sX-LDA gives the (010) surface of Ga3AlBAs5 (Cm) (3.9 Å film) an EA of 3.9 eV.